First-principles data

K3Ta3O12B2 [P-62m, #189] was studied in DFT (r2SCAN), where its volumetric mass density equals 5.54 g/cm3, its decomposition energy (negative if stable) equals -16 meV/atom and its cohesive energy of the solid equals 6.51 eV per atom. In the lab, K3Ta3O12B2 (P-62m) shows a density of 5.61 g/cm³ (single crystal, measured density). tin monoxide [Cmce, #64] was studied in BSE on r2SCAN, where its oxygen K-edge XANES linear dichroic signal equals 0.86 Mb and its BSE core-exciton binding energy of the first O K-edge peak equals -0.4 eV.